First-principles data

When PbTeO3 (P21/c) is calculated with DFT-r2SCAN (remark: doubtful), the mean nearest-neighbour distance is 1.973 Å.

When Pb2GeO4 (Pnma) (on the lattice of Pb2SiO4) is calculated with DFT-r2SCAN, the mean nearest-neighbour distance is 1.917 Å and the avg. NN distance at the Ge site (4 neighbors) is 1.755 Å.